beta-NaS [P63/mmc], (11-20) surface, 6.7 Å film; r²SCAN; γ_surf: 0.48 J/m^2
Ta₂O₅ [Cmmm], (010) face, 19.4 Å film; GGA-PBE (remark: doubtful: it includes the strain energy of another functional's geometry); γ_surf: 0.57 J/m^2
LiAlO2 [P41212], (001) surface, 7.9 Å film; PBEsol+D3 (remark: doubtful: it includes the strain energy of another functional's geometry); γ_surf: 1.90 J/m^2
GeSiN2O [Cm], (010) surface, 7.5 Å film; GGA-PBE; γ_surf: 1.79 J/m^2
CoPd [C2/m], (100) surface, 17.4 Å film; GGA-PBE; γ_surf: 1.54 J/m^2
L12 Ni₃Mn, (111) face, 6.1 Å film; MACE-MPA-0 (machine-learned potential); γ_surf: 2.07 J/m^2
Sc2AlN3 [Cmc21], (100) surface, 16.0 Å film; GGA-PBEsol; γ_surf: 1.57 J/m^2
Cu2O [Pn-3m], (111) surface, 9.8 Å film; r²SCAN (remark: doubtful: it includes the strain energy of another functional's geometry); γ_surf: 0.97 J/m^2
LaRhGe3 [I4mm], (100) surface, 6.6 Å film; GGA-PBEsol; γ_surf: 1.13 J/m^2
B2 AuY [Pm3̄m], (110) face, 12.7 Å film; GGA-PBE; γ_surf: 0.94 J/m^2
PdTiSi₂ [P2₁/m], (010) face, 3.5 Å film; LDA (remark: doubtful: it includes the strain energy of another functional's geometry); γ_surf: 1.78 J/m^2
AuLiAsCl [Pmmn], (010) face, 14.3 Å film; r2SCAN+SOC (remark: doubtful: it includes the strain energy of another functional's geometry); γ_surf: 0.46 J/m^2
Zn₃SO₂ [Cmc2₁], (110) face, 5.2 Å film; GGA-PBE; γ_surf: 0.52 J/m^2
Li₂O [Fm3̄m], (110) face, 11.5 Å film; PW91 (remark: doubtful: it includes the strain energy of another functional's geometry); γ_surf: 0.92 J/m^2
B19 IrMo, (110) face, 4.7 Å film; PET-OMat-S (machine-learned potential); γ_surf: 2.91 J/m^2
Al₂SiO₅ [Cmcm], (001) face, 4.5 Å film; GGA-PBE (remark: doubtful: it includes the strain energy of another functional's geometry); γ_surf: 1.68 J/m^2